Computed values

crystal	symmetry	system	theory	Seebeck coefficient at 300 K (doping 1e+18 per cm³) [μV/K]	Seebeck coefficient at 300 K (doping 1e+19 per cm³) [μV/K]	Seebeck coefficient at 300 K (doping 1e+20 per cm³) [μV/K]
barium magnesium pyrophosphate (BaMgP2O7)	P21/c	n-type conduction	r²SCAN with spin–orbit coupling	-409	-218	-72